Computed values

According to DFT (r2SCAN), PtP2S6 [#5] has a powder SHG coefficient of 48.5 pm/V, a largest nonlinear optical coefficient d with fundamental and second harmonic polarised in the same direction of 72.7 pm/V and a Miller's delta of 0.119 pm/V.
At the DFT (r2SCAN) level, InAl3Te4 [#186] shows a powder SHG coefficient of 5.07 pm/V, a largest nonlinear optical coefficient d with fundamental and second harmonic polarised in the same direction of 12.0 pm/V and a Miller's delta of 0.019 pm/V.
At the DFT (r2SCAN) level, BiVO4 [#5] shows a powder SHG coefficient of 6.42 pm/V, a largest nonlinear optical coefficient d with fundamental and second harmonic polarised in the same direction of 11.0 pm/V and a Miller's delta of 0.147 pm/V.
According to DFT (r2SCAN), LaInTeO6 [#149] has a powder SHG coefficient of 0.53 pm/V, a largest nonlinear optical coefficient d with fundamental and second harmonic polarised in the same direction of 0.77 pm/V and a Miller's delta of 0.027 pm/V.
According to DFT (r2SCAN), LiZnP [F-43m] has a powder SHG coefficient of 41.5 pm/V, a largest nonlinear optical coefficient d with fundamental and second harmonic polarised in the same direction of 56.7 pm/V, a refr. index of 2.961 and a Miller's delta of 0.088 pm/V.
According to DFT (r2SCAN), BaHfGe2O7 [#5] has a powder SHG coefficient of 0.82 pm/V, a largest nonlinear optical coefficient d with fundamental and second harmonic polarised in the same direction of 1.14 pm/V and a Miller's delta of 0.053 pm/V.
According to DFT (r2SCAN), KNaTeO3·3H2O [#159] has a powder SHG coefficient of 0.39 pm/V, a largest nonlinear optical coefficient d with fundamental and second harmonic polarised in the same direction of 0.74 pm/V and a Miller's delta of 0.092 pm/V.
According to DFT (r2SCAN), Y3ScO6 [#36] has a powder SHG coefficient of 2.79 pm/V, a largest nonlinear optical coefficient d with fundamental and second harmonic polarised in the same direction of 4.28 pm/V and a Miller's delta of 0.100 pm/V.
At the DFT (r2SCAN) level, ZrSnSi2O7 [C2] shows a powder SHG coefficient of 3.34 pm/V, a largest nonlinear optical coefficient d with fundamental and second harmonic polarised in the same direction of 6.56 pm/V and a Miller's delta of 0.136 pm/V.
According to DFT (r2SCAN), PbB2O3F2 [#157] has a powder SHG coefficient of 1.81 pm/V, a largest nonlinear optical coefficient d with fundamental and second harmonic polarised in the same direction of 2.27 pm/V and a Miller's delta of 0.160 pm/V.
According to DFT (r2SCAN), LuY7O12 [#24] has a powder SHG coefficient of 0.12 pm/V, a largest nonlinear optical coefficient d with fundamental and second harmonic polarised in the same direction of 0.16 pm/V and a Miller's delta of 0.006 pm/V.
According to DFT (r2SCAN), SrGa4O7 [#31] has a powder SHG coefficient of 0.57 pm/V, a largest nonlinear optical coefficient d with fundamental and second harmonic polarised in the same direction of 0.98 pm/V and a Miller's delta of 0.056 pm/V.
At the DFT (r2SCAN) level, RbZn2(BO3)Cl2 [R32] shows a powder SHG coefficient of 0.42 pm/V, a largest nonlinear optical coefficient d with fundamental and second harmonic polarised in the same direction of 0.61 pm/V and a Miller's delta of 0.155 pm/V.
At the DFT (r2SCAN) level, PtS2 [#186] shows a powder SHG coefficient of 58.5 pm/V, a largest nonlinear optical coefficient d with fundamental and second harmonic polarised in the same direction of 73.1 pm/V and a Miller's delta of 0.039 pm/V.
According to DFT (r2SCAN), AgCd2GaS4 [#121] has a powder SHG coefficient of 11.0 pm/V, a largest nonlinear optical coefficient d with fundamental and second harmonic polarised in the same direction of 15.0 pm/V and a Miller's delta of 0.099 pm/V.
At the DFT (r2SCAN) level, InNbO4 [#30] shows a powder SHG coefficient of 3.49 pm/V, a largest nonlinear optical coefficient d with fundamental and second harmonic polarised in the same direction of 4.47 pm/V and a Miller's delta of 0.063 pm/V.
According to DFT (r2SCAN), Cu2MgSiTe4 [I-42m] has a powder SHG coefficient of 92.4 pm/V, a largest nonlinear optical coefficient d with fundamental and second harmonic polarised in the same direction of 126 pm/V and a Miller's delta of 0.165 pm/V.
According to DFT (r2SCAN), BaBe(PO4)F [Cc] has a powder SHG coefficient of 1.07 pm/V, a largest nonlinear optical coefficient d with fundamental and second harmonic polarised in the same direction of 1.60 pm/V and a Miller's delta of 0.216 pm/V.
At the DFT (r2SCAN) level, SrB4O7 [#31] shows a powder SHG coefficient of 0.86 pm/V, a largest nonlinear optical coefficient d with fundamental and second harmonic polarised in the same direction of 1.59 pm/V and a Miller's delta of 0.102 pm/V.
At the DFT (r2SCAN) level, AgInSiS4 [#82] shows a powder SHG coefficient of 24.0 pm/V, a largest nonlinear optical coefficient d with fundamental and second harmonic polarised in the same direction of 32.8 pm/V and a Miller's delta of 0.279 pm/V.
According to DFT (r2SCAN), GaPSeS3 [P1] has a powder SHG coefficient of 22.4 pm/V, a largest nonlinear optical coefficient d with fundamental and second harmonic polarised in the same direction of 37.0 pm/V and a Miller's delta of 0.252 pm/V.
According to DFT (r2SCAN), LiAlSi2O6·H2O [P1] has a powder SHG coefficient of 0.19 pm/V, a largest nonlinear optical coefficient d with fundamental and second harmonic polarised in the same direction of 0.42 pm/V and a Miller's delta of 0.086 pm/V.
According to DFT (r2SCAN), Ba2Se3S [P1] has a powder SHG coefficient of 2.95 pm/V, a largest nonlinear optical coefficient d with fundamental and second harmonic polarised in the same direction of 6.30 pm/V and a Miller's delta of 0.022 pm/V.
According to DFT (r2SCAN), Ag2HgSiS4 [I-42m] has a powder SHG coefficient of 16.8 pm/V, a largest nonlinear optical coefficient d with fundamental and second harmonic polarised in the same direction of 23.0 pm/V and a Miller's delta of 0.082 pm/V.
At the DFT (r2SCAN) level, In4Sn3O12 [#1] shows a powder SHG coefficient of 0.96 pm/V, a largest nonlinear optical coefficient d with fundamental and second harmonic polarised in the same direction of 2.20 pm/V and a Miller's delta of 0.024 pm/V.
According to DFT (r2SCAN), Ba4GeSiS8 [#26] has a powder SHG coefficient of 0.71 pm/V, a largest nonlinear optical coefficient d with fundamental and second harmonic polarised in the same direction of 1.07 pm/V and a Miller's delta of 0.012 pm/V.
According to DFT (r2SCAN), Ba2MgBi2 [#36] has a powder SHG coefficient of 12.5 pm/V, a largest nonlinear optical coefficient d with fundamental and second harmonic polarised in the same direction of 16.2 pm/V and a Miller's delta of 0.017 pm/V.
At the DFT (r2SCAN) level, SnNb2O6 [#160] shows a powder SHG coefficient of 13.4 pm/V, a largest nonlinear optical coefficient d with fundamental and second harmonic polarised in the same direction of 23.1 pm/V and a Miller's delta of 0.148 pm/V.
At the DFT (r2SCAN) level, BaAg2SiSe4 [#121] shows a powder SHG coefficient of 8.41 pm/V, a largest nonlinear optical coefficient d with fundamental and second harmonic polarised in the same direction of 11.5 pm/V and a Miller's delta of 0.047 pm/V.
At the DFT (r2SCAN) level, LaGeSbO6 [#149] shows a powder SHG coefficient of 0.70 pm/V, a largest nonlinear optical coefficient d with fundamental and second harmonic polarised in the same direction of 1.01 pm/V and a Miller's delta of 0.036 pm/V.
According to DFT (r2SCAN), Ba4CaCu2O6(CO3) [Amm2] (remark: Its Cu is formally divalent, but has no moment here. Opposed spins weren't tried, and may lie lower and have a far wider gap, so this state and its values may be false) has a powder SHG coefficient of 3.94 pm/V, a largest nonlinear optical coefficient d with fundamental and second harmonic polarised in the same direction of 6.95 pm/V and a Miller's delta of 0.135 pm/V.
At the DFT (r2SCAN) level, SrZnSnSe4 [#40] shows a powder SHG coefficient of 23.7 pm/V, a largest nonlinear optical coefficient d with fundamental and second harmonic polarised in the same direction of 34.5 pm/V and a Miller's delta of 0.176 pm/V.